Cu2O(SeO3) (P213) / r2SCAN+U, at 300 K with vibrations / mean atomic volume at T = 300 K including lattice vibrations from r2SCAN with a Hubbard U correction 12.90 Å^3/atom